Simulation summary

r²SCAN run on amorphous-phase InGaZnO4, O atom (bonded to 2 In and 1 Ga; 3.31 Å from the defect) at an O vacancy holding one H (charge +1; as H on metal; the missing O was bonded to 2 Ga and 1 Zn; nearest metals Ga at 1.8 Å, Zn at 2.0 Å, Ga at 2.8 Å, In at 2.9 Å and In at 3.4 Å) (remark: such values missed their lab check; a learned potential made the glass; includes a lasting rearrangement of the glass) finished: quadrupole coupling C_Q of ¹⁷O = 6.09 MHz, field-gradient asymmetry η = 0.16